First-principles data

1. Co2RhNi3Cd6 in Immm: HSE06 (remark: doubtful) formation energy per atom 0.0 eV per atom